First-principles data

BaMg6Zn2 in P4/mmm by r2SCAN meta-GGA => elastic shear modulus 19.0 GPa, modulus of elasticity 48.6 GPa, Poisson's ratio (μ) 0.28, mass per unit volume 3.12 g/cm^3, bulk modulus of elasticity 36.7 GPa, elastic anisotropy (universal index) 4.0
triclinic Fe4 Mo6 O24 Zn3 in P1̄ by r2SCAN+U => elastic shear modulus 23.3 GPa, modulus of elasticity 61.5 GPa, Poisson's ratio (μ) 0.32, mass per unit volume 4.46 g/cm^3, bulk modulus of elasticity 47.1 GPa, elastic anisotropy (universal index) 1.4
monoclinic Cu3 Pd2 Y2 in C2/m by r2SCAN meta-GGA => elastic shear modulus 34.7 GPa, modulus of elasticity 94.1 GPa, Poisson's ratio (μ) 0.36, mass per unit volume 7.88 g/cm^3, bulk modulus of elasticity 108 GPa, elastic anisotropy (universal index) 0.65
YbAlB4 in Cmmm by r2SCAN meta-GGA => elastic shear modulus 159 GPa, modulus of elasticity 366 GPa, Poisson's ratio (μ) 0.15, mass per unit volume 6.80 g/cm^3, bulk modulus of elasticity 173 GPa, elastic anisotropy (universal index) 0.67